Calculated properties

## CaScZn2Ge2 (P-3m1)
r2SCAN results
density of states within about 0.2 eV of the Fermi level: 0.336 states/eV per atom

## CO2 (P42/mnm)
rVV10 results
remark: doubtful: two programs disagree under rVV10
hole mass (harmonic mean over directions): 3.166 m_e

## V2Ti2C3N (No. 166)
r2SCAN+SOC results
volume: 9.3 Å³ per atom

## Tl2VF4 (No. 139)
PBEsol+DMFT results
calculated band gap: 2.77 eV

## CrCoRbF6 (No. 149)
PBEsol+DMFT results
calculated band gap: 4.66 eV

## HgV2O6 (Amm2)
r2SCAN results
energy of formation: -1.96 eV per atom

## Zn3Hg3SSe5 (No. 156)
r2SCAN results
volume: 25.5 Å³ per atom

## Sc6Ag2Ga3Sn (I4mm)
MACE-MPA-0 (machine-learned potential) results
energy of formation: -0.49 eV per atom

## BaSrCu2S2F2 (P4mm)
LDA results
volume: 16.7 Å³ per atom

## Sb4O2S2TeSe (P-1), P-1 order with 100% unlike pairs
r2SCAN+D3(BJ) results
density: 5.530 g/cm³
mean distance to the nearest neighbour: 2.332 Å
lattice constant a: 6.116 Å
lattice constant b: 8.184 Å
lattice constant c: 10.78 Å

## Mg12Zn2In3Ga (P-6), +1% biaxial strain in the (10-10) plane
PET-OMat-S (machine-learned potential) results
energy relative to the unstrained cell: 0.999 meV/atom
mean in-plane stress, positive in tension: 0.747 GPa

## Ga4InP3Sb2 (No. 44)
HSE06 results
longest distance from In to its first shell of neighbours: 2.745 Å

## TiNaCs2Cl6 (No. 225)
SOGGA11 results
net moment: 0.10 μB per atom

## HfIn2Br2I4 (No. 12), -3% equibiaxial strain in (100)
BEEF-vdW results
calculated smallest direct gap: 2.104 eV

## NiPt4Co4 (No. 139)
HSE06 results
calculated band gap: 0.00 eV

## Pd3V2S8 (P-3m1)
r2SCAN+D3(BJ) results
lattice constant a: 7.223 Å
lattice constant c: 6.362 Å
density: 3.914 g/cm³
mean distance to the nearest neighbour: 2.180 Å

## PdSrCl6 (No. 148)
r2SCAN results
shear modulus (Hill average): 10.06 GPa
Young's modulus (Hill average): 26.76 GPa
elastic constant C11: 39.89 GPa
elastic constant C12: 16.39 GPa
elastic constant C13: 19.64 GPa

## LuSiO (No. 166)
PBEsol results
remark: without LO-TO splitting
top optical phonon: 463 cm⁻¹

## Fe5ZrSc4 (No. 123), 6 GPa
WC results
density of states within about 0.2 eV of the Fermi level: 1.111 states/eV per atom
largest spin moment on one atom: 1.605 μB

## Hf2Ge (No. 140), uniaxial strain ∥ [110]: +3%
WC results
volume: 19.2 Å³ per atom

## MgHF (P4/nmm)
PBEsol+D3 results
volume: 9.4 Å³ per atom

## Cu4RhNb (No. 216)
SevenNet-l3i5 (machine-learned potential) results
lowest optical phonon at the zone centre (negative if imaginary): 81.22 cm⁻¹

## SnGe3O4 (No. 166)
HSE06 results
remark: doubtful: it includes the strain energy of another functional's geometry
energy of formation: -0.80 eV per atom

## Ti4Bi2NaRbO12 (No. 38), lattice fixed to that of KNaBi2Ti4O12
HSE06 results
mean distance to the nearest neighbour: 1.952 Å
mean distance from the Rb site to its 12 nearest neighbours: 2.924 Å